First-principles data

r2SCAN meta-GGA predicts that LaFeSi$_{3}$ (No. 107) has a density of states within about 0.4 eV of the Fermi level of 0.450 states/eV per atom. r²SCAN+SOC gives Bi substituting for Pt in Pt2Si (I4/mmm) (1 in 32) a density of states within about 0.4 eV of the Fermi level of 0.311 states/eV per atom. HSE06 hybrid DFT gives TiRu$_{3}$Al$_{2}$ (No. 123) a density of states within about 0.4 eV of the Fermi level of 0.431 states/eV per atom. GGA-PBEsol gives Fe replacing Al (Fe$_{Al}$) in V$_{3}$Al (No. 223) (1/8 substitution) a density of states within about 0.4 eV of the Fermi level of 1.342 states/eV per atom, a net spin moment of the cell of 0.000 μB and a largest spin moment on one atom of 0.000 μB. GGA-PBEsol predicts that FeCo8Ni (Pm) has a density of states within about 0.4 eV of the Fermi level of 1.106 states/eV per atom, a spin polarisation near the Fermi level of -36.74 % and a largest spin moment on one atom of 2.357 μB. HSE06 hybrid DFT gives a neutral Sr vacancy (VSr) (12-fold site) in Sr$_{3}$La$_{3}$Si$_{4}$ (No. 5) (calculated in a cell of 30 atoms) a density of states within about 0.4 eV of the Fermi level of 0.558 states/eV per atom. r2SCAN meta-GGA predicts that a neutral W vacancy (VW) (site 1 of 2) in W$_{3}$Cr$_{2}$N$_{5}$ (No. 187) (calculated in a cell of 40 atoms) has a density of states within about 0.4 eV of the Fermi level of 0.617 states/eV per atom. HSEsol gives a neutral S vacancy (Vac$_{S}$) in V$_{4}$C$_{2}$PS (No. 187) (calculated in a cell of 32 atoms) a density of states within about 0.4 eV of the Fermi level of 0.398 states/eV per atom. HSE06 hybrid DFT predicts that Mn replacing Ti (MnTi) (5-fold site) in Ti$_{2}$Ge (No. 129) (1/16 substitution) (remark: doubtful: the cells may be in different spin or electronic states, so their differences needn't come from the stated change) has a density of states within about 0.4 eV of the Fermi level of 0.427 states/eV per atom, a spin polarisation near the Fermi level of -6.60 % and a net spin moment of the cell of 4.534 μB. HSE06 hybrid DFT gives Tl replacing In (TlIn) (site 3 of 3) in Sr$_{2}$AuIn$_{3}$ (No. 8) (1/12 substitution) a density of states within about 0.4 eV of the Fermi level of 0.396 states/eV per atom. r²SCAN+SOC predicts that Cu$_{4}$Al (No. 198) has a density of states within about 0.4 eV of the Fermi level of 0.291 states/eV per atom. GGA-PBEsol predicts that Ni replacing Mn (NiMn) in BaSrMn$_{2}$O$_{5}$ (No. 123) (1/8 substitution) (remark: not the ground state) has a density of states within about 0.4 eV of the Fermi level of 0.227 states/eV per atom, a spin polarisation near the Fermi level of 43.19 %, a net spin moment of the cell of 26.99 μB and a largest spin moment on one atom of 3.173 μB.